First-principles data

ordered Ta₁.₅Nb₀.₅CoSi₂ in C2; r2SCAN; Nb–neighbour distance averaged over the 15 closest atoms 2.897 Å; Ta–neighbour distance averaged over the 15 closest atoms 2.897 Å